Crystal; System; Functional; Remark; Result
Rh(Me-amd)(CO)2 + Cl → Rh(CH3NC(CH3)NCH2)(CO)2 + HCl in the gas phase; Me-amd: N,N'-dimethylacetamidinate; PW6B95-D3(BJ)//ωB97X-D3(BJ); the same calculation in ωB97M-V missed its lab check on transition metals' reaction enthalpies; ΔH_r(T = 298 K) -79.4 kJ/mol
gas-phase insertion reaction of SiHCl with AlH(CH3)2 giving Al(SiH2Cl)(CH3)2; -; ωB97M-V//ωB97X-D3(BJ); -; "ΔH_r(T = 298 K) -176.5 kJ/mol; reaction free energy ΔG at 100 °C and 1 bar -117.4 kJ/mol; reaction free energy ΔG at 200 °C and 1 bar -100.9 kJ/mol; reaction free energy ΔG at 300 °C and 1 bar -84.5 kJ/mol; reaction free energy ΔG at 400 °C and 1 bar -68.1 kJ/mol"